Simulation summary

[r2SCAN] amorphous In-Ga-Zn oxide (In:Ga:Zn = 3:1:1), O atom (bonded to 1 In, 1 Ga and 1 Zn at 1.82 to 2.04 Å), defect-free, quenched sample 5 (remark: such values missed their lab check; a learned potential made the glass): NQCC C_Q for ¹⁷O = 5.11 MHz, EFG asymmetry parameter η = 0.43